Compound  Symmetry  System  Functional  Remark  Result
RhSi (rhodium monosilicide)  Pnma, No. 62  O atoms dispersed at random in the lattice interstices, N_defects/N_sites = 3.0/100  DFT-PBEsol  many defects may have changed form on relaxing  typical spacing from one oxygen atom to the closest other oxygen atom 5.37 Å; typical dNN(O→Rh) 2.04 Å; typical dNN(O→Si) 1.74 Å; typical spacing from one rhodium atom to the closest other rhodium atom 2.83 Å; typical dNN(Rh→Si) 2.38 Å; typical spacing from one silicon atom to the closest other silicon atom 2.67 Å
t-Hf₀.₅Zr₀.₅O₂ (001) slab in vacuum (P42/nmc, 6 cation layers)  -  Miller indices referred to a 3.6 × 3.6 × 5.2 Å cell, alternating Hf and Zr planes, 1 O replaced by NH per 26 Å² cell on each surface  r2SCAN+rVV10  not checked against measurements; sensitive to the arrangement of H; the k-mesh can miss a band edge  electron affinity from the bulk CBM, averaged over both surfaces 2.41 eV
aqueous Si(OH)₃-SnH₃ + HF reaction (Si–Sn cleavage, SiGeSn cluster model)  -  3 additional explicit water molecules, 1 M etchant, associative mechanism  LC-ωPBE-D3(BJ)/SMD//B3LYP-D4  this method missed its lab check  ΔG‡ at 25 °C (maximum rise in G from the reactants or any prior minimum) 55.9 kJ/mol; log10 of the pseudo-first-order Eyring rate constant per bond in s⁻¹ at 25 °C and 1 mol/L etchant 3.0
gaseous InMeI2  -  name: diiodo(methyl)indium  binary-encounter-Bethe (BEB) theory on Hartree-Fock orbitals with an ωB97M-V threshold  not checked against measurements  Maxwellian electron-impact ionization rate coefficient at Te = 2 eV 8.5e-16 m³/s; Maxwellian electron-impact ionization rate coefficient at Te = 3 eV 6.1e-15 m³/s; Maxwellian electron-impact ionization rate coefficient at Te = 5 eV 3.4e-14 m³/s; Maxwellian electron-impact ionization rate coefficient at Te = 10 eV 1.5e-13 m³/s
initially bare Si(100), with buckled dimers (p(2×2)), after adsorbing 8.5 Br per nm²  -  reaction HBr(g) → Br(surface) + 1/2 H2(g), 1.18 nm² cell  HSE06//r2SCAN+rVV10  r2SCAN+rVV10 missed its lab check on metals; a rebuilt layer, which a real surface needn't reach  average reaction energy from zero to this coverage -1.23 eV
a-In–Ga–Zn–O with cation ratio In:Ga:Zn = 1:2:1  -  In atom (bonded to 5 O; 3.52 Å from the defect) at an O vacancy (charge +2; the missing O was bonded to 1 In and 2 Ga; nearest metals Ga at 2.0 Å, In at 2.4 Å, Ga at 2.6 Å, Zn at 2.6 Å and In at 3.2 Å)  LAK on r2SCAN geometries  such values missed their lab check, which had only other elements; a learned potential made the glass; includes a lasting rearrangement of the glass  ¹¹⁵In nuclear quadrupole coupling constant (C_Q) 133 MHz
beta-Si3N4  P63/m  Si on N's site next to a vacancy of N, on the N site with 3 Si neighbours at a mean 1.73 Å and the N site with 3 Si neighbours at a mean 1.74 Å, net spin 1 μB at charge +3 and 0 μB at charge +2  HISS  the pair isn't bound at some charges; such barriers missed their lab check, and real ones can be far lower  ΔEb for hole capture, q = +2 (classical, from potential energy curves along the configuration coordinate) 0.02 eV; non-radiative hole-capture barrier by Marcus theory, starting from charge state +2 0.02 eV
gaseous ZnMe(SiH3)⁺  -  doublet, cation of: methyl(silyl)zinc  ωB97X-D3(BJ)  -  net atomic charge of zinc in the Hirshfeld scheme 0.55 e; sum of Hirshfeld atomic charges over the CH3 ligand 0.12 e; Hirshfeld charge of the silyl group 0.33 e; Hirshfeld spin population on the Zn atom 0.14; Hirshfeld spin population ρs(CH₃) 0.42; Hirshfeld spin population on the SiH₃ ligand 0.44
4H-SiC  P63mc  O on C's site next to interstitial H, 4H polytype, charge -1, C1 symmetry, local vibrational mode: the highest of 4  RPBE at r2SCAN's lattice  -  ω_harm 1826 cm^-1
SiBrCl2 adsorbed on Si-terminated TaSi2(10-12)  -  -  rev-vdW-DF2  some starts fell apart, so it may be short-lived  shortest adsorbate-to-substrate Si–Ta bond distance 2.58 Å; shortest adsorbate-to-substrate Br–Ta bond distance 2.96 Å; chlorine–silicon bond length in the adsorbate 2.10 Å; silicon–bromine bond length in the adsorbate 2.45 Å
a Si vacancy near the interface of SiO2 on Si(110)  -  6.7 Å into the Si from interface 1, at a site bonded to 4 Si  DFT-HSE06  one site in one model; this method missed its lab check  vertical (Franck–Condon) transition level from charge state +1 to 0, above EV of Si 0.25 eV; structural relaxation energy after vertical charging, q = +1 to q = 0 0.06 eV; total mass-weighted displacement, +1/0 9.6 amu^½ Å
Sn-substituted Pca2₁ ZrO₂, 6.25% of cation sites  -  stress-free, Zr₃₀Sn₂O₆₄ SQS supercell, one configuration  r2SCAN+rVV10  -  volume/cation 33.90 Å3; avg. polar displacement of anions vs. ideal fluorite lattice sites 0.280 Å
CuAu-I ordered InGaAs2  P-4m2  Cr migration by the interstitial mechanism, an ordered alloy, path: the lowest for long-range travel within one plane, charge +1  DFT-r2SCAN  a rival form or path lies close; not checked against measurements  energy barrier to migration with the cell volume changed hydrostatically by -1.5% 0.404 eV; energy barrier to migration with the cell volume changed hydrostatically by +1.5% 0.343 eV; migration barrier Em (ε_biaxial = -2%, (001) plane) 0.425 eV; migration barrier Em (ε_biaxial = +2%, (001) plane) 0.325 eV; Em under uniaxial stress along [100] (tetragonal axes) at -1% strain, most favourable orientation 0.380 eV; Em under uniaxial stress along [100] (tetragonal axes) at +1% strain, most favourable orientation 0.353 eV
CaPdIn  Pnma, No. 62  after r2SCAN structural relaxation, unit cell with b < a < c  r2SCAN + Boltzmann transport with a constant mean free path  this method missed its lab check; a component's sign depends on the scattering that is assumed; so anisotropic that a polycrystal's value can lie far from the mean  normal Hall coefficient at 295 K (low field along a, negative for n-type conduction) 3.58 ×10⁻¹⁰ m³/C; ordinary Hall coefficient for B ∥ b and ωcτ ≪ 1 at 295 K (RH < 0 for electrons) -0.089 ×10⁻¹⁰ m³/C; low-field ordinary Hall coefficient RH at 295 K for B ∥ c 2.55 ×10⁻¹⁰ m³/C; orientation-averaged normal Hall coefficient at 295 K (low field, negative for n-type conduction) 2.01 ×10⁻¹⁰ m³/C
Si + Ir system (two neutral atoms in free space)  -  ΔE = E_pair − ΣE_atom, lowest electronic state identified  scalar-relativistic r2SCAN  not checked against measurements  potential energy of interaction with the atoms 0.6 Å apart 845.1 eV; potential energy of interaction with the atoms 0.7 Å apart 498.2 eV; potential energy of interaction with the atoms 0.8 Å apart 304.7 eV
Zr₃Te  I-4, No. 82  r2SCAN-optimized geometry  r2SCAN + Boltzmann transport with a constant relaxation time  this method missed its lab check on Hall coefficients for a constant mean free path  normal Hall coefficient at 295 K (low field along a, negative for n-type conduction) -2.59 ×10⁻¹⁰ m³/C; low-field ordinary Hall coefficient RH at 295 K for B ∥ c 10.1 ×10⁻¹⁰ m³/C; orientation-averaged normal Hall coefficient at 295 K (low field, negative for n-type conduction) 1.64 ×10⁻¹⁰ m³/C